Task: estimate the PBEsol result for ZrPdGa [#194].
Answer: bulk modulus B$_0$ 146 GPa

Q: What does MACE-MPA-0 (machine-learned potential) give for TiCo2Rh [P4/mmm]?
A: The bulk modulus B$_0$ is 182 GPa.